DFT-PBEsol predicts that tetragonal Ag-Cu-Zn compound AgCu5Zn4 (P4/mmm) has a density of states within about 0.2 eV of the Fermi level of 0.266 states/eV per atom.
DFT-HSE06 gives a neutral Sc-on-Pt antisite defect (Sc_Pt) in tetragonal Sc-Pt-Au compound Sc3Pt2Au (P4/mmm) (vs. pure elements, 24 atoms/cell) (remark: doubtful: it includes the strain energy of another functional's geometry) a defect formation energy of 2.94 eV.